Simulation summary

Compound  Symmetry  Theory  Remark  Mixing energy relative to Na2AgSb and Na2AgAs in the Cmcm structure [meV/atom]
Na4Ag2SbAs  Amm2  DFT (LDA)  doubtful: it includes the strain energy of another functional's geometry  4.543